Computed values

- gas-phase reaction Hf(SiMe3)4 → Hf(SiMe3)3 + SiMe3: ωB97M(2)//PBE0-D3(BJ) (remark: not checked against measurements) enthalpy of bond dissociation at 298 K 264.7 kJ/mol
- TiC in Fm-3m, V_C–B complex: RPBE on rescaled r²SCAN geometries (remark: not checked against measurements) log10 of the vacancy-to-host-atom ratio at which half of the boron is trapped at 100 °C -15.7, log10 of the vacancy-to-host-atom ratio at which half of the boron is trapped at 400 °C -8.8, log10 of the vacancy-to-host-atom ratio at which half of the boron is trapped at 800 °C -5.6
- interstitial H in a-InGaZnO4 at a reduced density of 5.53 g/cm³, 168-atom model no. 3: HSE06 (relaxed in HSE06) (remark: a learned potential made the glass; not checked against measurements; the RPA puts such levels lower in energy) position of the (+1/-1) defect level below the bottom of the conduction band (energetically most favourable site for each charge, hydride centres only at -1) -0.75 eV, depth of the thermodynamic transition level ε(+1/-1) below the CBM, using the most stable site for each charge -0.47 eV
- gaseous Mo(CO)(N2), name: carbonyl(dinitrogen)molybdenum: binary-encounter-Bethe (BEB) theory on Hartree-Fock orbitals with an ωB97M-V threshold (remark: not checked against measurements; Hartree-Fock's electronic state may differ from DFT's; a ground state's spin is unsure) σ_max (total electron-impact ionization) 11.1 Å², incident electron energy at maximum ionization cross section 79 eV
- reaction Ru(CO)3(OH2)(g) + e⁻ → Ru(CO)3⁺(g) + H2O(g) + 2e⁻: ωB97M-V//ωB97X-D3(BJ) (remark: not checked against measurements; far from the other functionals) minimum energy thermochemically required for the reaction at 0 K 8.07 eV
- gas-phase dissociative ionization e⁻ + GaF3(PMe3) → GaF3⁺ + PMe3 + 2 e⁻: B2GP-PLYP-D3(BJ)//ωB97X-D3(BJ) (remark: not checked against measurements) minimum energy thermochemically required for the reaction at 0 K 15.81 eV
- the gas-phase dissociative ionization e⁻ + GeF → Ge⁺ + F + 2 e⁻: ωB97M-V//ωB97X-D3(BJ) (remark: not checked against measurements) minimum energy thermochemically required for the reaction at 0 K 12.93 eV
- solid Cu2(C11H23N2O)2 (C11H23N2O has SMILES CC(C)N=C([N-]C(C)C)OC(C)(C)C), 4-formula-unit primitive cell of the Pbca molecular solid: PBE0-D4//rev-vdW-DF2 (remark: the same calculation in rev-vdW-DF2 missed its lab check on differences between like compounds; melting and decomposition are ignored; this method overstates metal-organics' vapor pressures, on average over tenfold) decadic logarithm of the saturation pressure p_sat in Pa at 25 °C -3.3, decadic logarithm of the saturation pressure p_sat in Pa at 125 °C 2.6, decadic logarithm of the saturation pressure p_sat in Pa at 175 °C 4.6, decadic logarithm of the saturation pressure p_sat in Pa at 225 °C 6.1, T_sub at a vapor pressure of 1 Torr 387 K
- free-standing (100)-oriented film of polar orthorhombic HfO2 (Pmn21, 12 cation layers thick), indices defined for lattice constants 3.4, 5.1, 3.8 Å, nothing adsorbed: one-shot HSE06 on r²SCAN+rVV10 orbitals and geometries (remark: not checked against measurements; the k-mesh can miss a band edge) Eea relative to the bulk conduction-band edge (mean of both sides) 0.98 eV
- gaseous SnOF⁺, singlet, cation of: fluorooxotin: r²SCAN-D4//ωB97X-D3(BJ) (remark: a ground state's spin is unsure) relative electronic energy of the triplet (singlet = 0) 0.40 eV
- substitutional N on one Si site 5.3 Å below the Si-terminated ZrSi2(021) surface, axes c < a < b: rev-vdW-DF2 vertical position of N above the clean surface's outermost atoms -5.26 Å, N displacement from the ideal lattice site 0.76 Å, shortest d(N–Si) 1.89 Å, shortest d(N–Zr) 2.31 Å, atoms-in-molecules (AIM) charge of nitrogen -1.79 e, max. host atom displacement 0.29 Å
- Cu in Fm-3m, decohesion at a (111) layer of interstitial hydrogen atoms, Γ_H = 6.03 nm⁻² (1 per 3 primitive 2D cells), cell charge q = 0, cleavage between atomic planes spaced by 2.06 Å, pre-cleavage state with H in the host: DFT (r2SCAN) QTAIM atomic charge q(H) -0.27 e, d_min(H-Cu) 1.829 Å, dilation normal to the plane of the sheet 0.10 Å
- bare (001)-oriented monoclinic WO3 surface, ordered monolayer of the alcohol C4H10O (R-OH → RO* + H*, R = butyl, H* on a surface anion): rev-vdW-DF2 (remark: this kind of calculation missed its lab check; at one density or more, protons moved, so the layer isn't quite the equation's product) surface coverage giving the lowest energy per molecule, out of 1.84 and 3.69 3.69 molecules/nm²
- gas-phase dissociative electron attachment e⁻ + CuCp(PMe3) → Cu(PMe3) + Cp⁻: PBE0-D3(BJ)//ωB97X-D3(BJ) (remark: not checked against measurements) minimum energy thermochemically required for the reaction at 0 K 1.84 eV
- the gas-phase reaction MoCl2(OiPr)3 → MoCl2(OiPr)2 + OiPr: PBE0-D3(BJ) Mo-O bond length to the leaving ligand in the reactant 1.843 Å, total Wiberg-Mayer bond order to the leaving ligand 1.04, relaxed force constant of the bond that breaks 418 N/m, Σq_Bader over the atoms of the leaving ligand, reactant state -0.43 e, bond snapping energy (electronic, unrelaxed fragments) 349 kJ/mol
- CuAu-type BiLi, cell and coordinates from the r²SCAN meta-GGA: LAK + Boltzmann transport with a constant mean free path (remark: not checked against measurements) three-axis average of the transverse orbital MR at a field-mean free path product of 100 T nm 1.2 %, three-axis average of the transverse orbital MR at a field-mean free path product of 1000 T nm 27 %, longitudinal Lorentz-force magnetoresistance Δρ/ρ0 (three-axis mean, B × mean free path = 100 T nm) 0.25 %, longitudinal Lorentz-force magnetoresistance Δρ/ρ0 (three-axis mean, B × mean free path = 1000 T nm) 5.6 %
- aqueous equilibrium [VOF3(OH)(H2O)]⁻ ⇌ [VO2F3]²⁻ + H2O + H⁺: r²SCAN-D4/SMD//B3LYP-D4 with 12 explicit outer waters (remark: the same calculation in ωB97M-V/SMD missed its lab check; the method's mean absolute error on like measurements is 2.6 log units) ionisation constant pKa at 25 °C 0.2
- Pt in Fm-3m, in shear on (001) along [100], other stresses relaxed: DFT (r2SCAN) (remark: a lower, probably false magnetic state was set aside) strain along the plane normal under 1.4% shear 0.1 %, strain along the plane normal under 2.4% shear 0.3 %, strain along the plane normal under 3% shear 0.4 %, strain along the plane normal under 3.5% shear 0.5 %, strain along the plane normal under 4.4% shear 0.8 %, strain along the plane normal under 4.7% shear 0.9 %
- Al_Ti defect at a depth of 1.0 Å in Si-terminated C49-TiSi2(021), axes a < c < b, Al relaxes off the site: r²SCAN+rVV10 on rescaled rev-vdW-DF2 geometries (remark: the same calculation in rev-vdW-DF2 missed its lab check on pure metals; the real surface would probably be partly covered by its own adatoms; reference state: metastable, as a structure with a displaced host atom lies lower) segregation energy E_seg with respect to the same type of site at a depth of 4.5 Å (negative if this site is favoured) -1.29 eV
- (101)-oriented α-cristobalite SiO2 with a single-silanol surface concentration of 4.9 × 10¹⁴ cm⁻², surface O atom (bonded to Si, and to Mo of the adsorbate; 0.5 Å below the adsorbate-free surface's top heavy atom) beside the adsorbed product of the step O-Mo(NtBu)2(NMe2)* + NH3 → O-Mo(NtBu)2(NH2)* + HNMe2 (earlier: Mo(NtBu)2(NMe2)2 binds at O-H and loses NMe2 as HNMe2), at a coverage of 0.61/nm²: r²SCAN on r²SCAN+rVV10 geometries (remark: the product may have lower forms) net Bader charge of the oxygen atom in the ground state -1.42 e, final-state Bader charge of O, including the core-hole charge -0.83 e
- mono-Cl-terminated Si(100)-(2×1) (one Cl bonded to each dimer atom), etch step (*Ge)2SiCl2 + HCl(g) → (*Ge)SiCl3 + *GeH (HCl breaking the Si-Ge back bond; once the site has reacted with 1 Cl2; Ge in place of three of the site's Si neighbours), surface area of 1.18 nm² per cell: transition-state theory on RPBE//r²SCAN+rVV10 (remark: r2SCAN+rVV10 missed its lab check on barriers; a lower path may exist; includes the strain of a crowded layer) log10(rate/s⁻¹) per free site, from the gas at 1 Torr and 25 °C -36.6, log10(rate/s⁻¹) per free site, from the gas at 1 Torr and 250 °C -19.9, log10(rate/s⁻¹) per free site, from the gas at 1 Torr and 600 °C -10.9
- adsorbed fluorine atom on freestanding single-layer arsenene (β phase): hybrid DFT (HSE06) (remark: such sites, shapes and spins missed their lab check) F atom height h relative to the outer atomic plane of the sheet at charge 0 1.56 Å, Bader charge of the F atom in charge state 0 -0.72 e, μ_spin, net, at charge -1 0.0 μB, minimum F–As distance for defect charge -1 1.99 Å, F atom height h relative to the outer atomic plane of the sheet at charge -1 1.42 Å, Bader charge of the F atom in charge state -1 -0.78 e
- W5Si3 in I4/mcm, point defect W_Si, Wyckoff position 8h, occupied by Si: PBEsol + dilute-defect thermodynamics (remark: not checked against measurements) effective defect formation energy in the stoichiometric compound at low temperature 0.61 eV
- amorphous indium gallium zinc oxide with an atomic ratio of In:Ga:Zn = 2:2:1, O atom (bonded to 2 Ga and 2 Zn at 1.92 to 2.19 Å), pristine, quenched model 4: DFT (r2SCAN) (remark: such values missed their lab check; a learned potential made the glass) electric quadrupole coupling constant C_Q of the O-17 nucleus -2.97 MHz, EFG asymmetry parameter η 0.33
- amorphous oxide of Ga and Zn in the atomic ratio 5:1, Zn atom (bonded to 4 O; 3.41 Å from the defect) at interstitial H (charge -1; as a hydroxyl; nearest metals Ga at 2.3 Å, Ga at 2.4 Å, Ga at 2.4 Å, Ga at 2.9 Å and Ga at 3.0 Å): DFT (r2SCAN) (remark: such values missed their lab check; a learned potential made the glass; metals trap two of the electrons, and in HSE06 such forms are almost never as stable as charge +1) C_Q (e²qQ/h) of ⁶⁷Zn -17.3 MHz, EFG asymmetry parameter η 0.44
- O at an interstitial site in amorphous In-Zn oxide (In:Zn = 1:1 at. ratio), at a site where it rests at charge 0 as a peroxide ion, with O bonded to Zn at 2.04 Å, In at 2.19 Å, In at 2.21 Å, and O bonded to Zn at 2.16 Å, In at 2.23 Å, Fermi level at the conduction band minimum, against ½O2: HISS (remark: a learned potential made the glass; not checked against measurements, and a related check on crystals missed; one site in one model) charged-state formation energy (q = 0) 0.78 eV, charged-state formation energy (q = -2) -1.18 eV
- rutile TiO2 with 4 Ti replaced by In and 2 oxygen vacancies in a supercell of 8 formula units, lowest arrangement found, stress-free, space group Imma, the ideal rutile cell's axes a ≤ b: PBEsol on r²SCAN+rVV10 geometries (remark: this method missed its lab check; the rutile cell is probably only metastable) high-frequency dielectric constant along a 4.67, ion-clamped dielectric constant along b 4.67, clamped-ion dielectric constant in the c direction 5.35
- oxygen at the coincidence interface of iridium (111) with silicon-terminated 3C-SiC(111), one solute atom per 0.77 nm², with SiC strained 1.9% and 1.9% to fit a 4:3 surface-cell match at 30° rotation: DFT (r2SCAN) (remark: not checked against measurements; an idealized interface, with no sites tried inside the SiC; the conductor would break within itself first; includes a transfer of charge that parted faces wouldn't have) E_seg^FS, solute from a bulk substitutional site in Ir to the SiC fracture surface (negative = binding) -5.50 eV
- (benzene)(1,3-cyclohexadiene)ruthenium adsorbed on bare θ-TaN(0001), ending in Ta, coverage 1.12 per nm², intact: vdW-DF2 (remark: partly dissociated, with a bond stretched by over 18%; the surface is metastable, as it has a lower form) min. d(Ru–Ta), adsorbate Ru to surface Ta 2.70 Å
- amorphous In-Ga oxide (In:Ga = 3:1), Ga atom (bonded to 5 O; 3.79 Å from the defect) at an O vacancy (charge +2; the missing O was bonded to 2 In and 1 Ga; nearest metals In at 2.1 Å, Ga at 2.4 Å, In at 2.8 Å, In at 3.1 Å and In at 3.5 Å): HSE06 on r²SCAN geometries (remark: such values missed their lab check; a learned potential made the glass; includes a lasting rearrangement of the glass) ⁷¹Ga NMR quadrupolar coupling parameter C_Q 13.7 MHz
- ordered Hf0.5Zr0.5O2 in Pc, point defect Cu_Hf, total magnetic moment 4 μB for q = +1 and 3 μB for q = 0: DD-r²SCAN (remark: one charge is never the lowest (negative U); the same atoms are lower as another defect; the spin is unsure; such values missed their lab check) vertical optical emission energy, conduction band to defect, charge +1 before capture 4.40 eV
- clean (100)-oriented TiN surface, reaction [C5H4N]* + MoO2Cl2 → Cl* + [C5H4N]MoO2Cl* at a full inhibitor layer of pyridine (bound by pyridine → C5H4N* + ½ H2; 4.5 per nm²), 10 Pa gas pressure, 1.78 nm² cell: transition-state theory on r²SCAN+rVV10 (remark: not checked against measurements; from a constrained structure, not a true saddle; the adsorbed precursor is ionized, so this holds only at about one per cell; the product can fall back, so it assumes a further step that takes 1 s; the top may be a constrained point on the way into the layer; with estimated vibrations) lg(r_net / s⁻¹) per site, competing pathways excluded, T = 250 °C -18.0, lg(r_net / s⁻¹) per site, competing pathways excluded, T = 400 °C -17.1, lg(r_net / s⁻¹) per site, competing pathways excluded, T = 550 °C -16.6